Simulation summary

1. film of SiO2 on (110) Si0.75Ge0.25 fully strained to Si, O atom (bonded to 2 Si at 1.61 Å with an angle of 140°; 3.8 Å from the defect's centre; 3.5 Å into the amorphous SiO2 from the interface) at a Si dangling bond (backed by three Si, a centre of the Pb family) with added F (charge 0; 0.3 Å into the Si0.75Ge0.25 from the interface) in a stack: HSE06 hybrid DFT (remark: one small model of the interface) ground-state IAO charge of O -0.93 e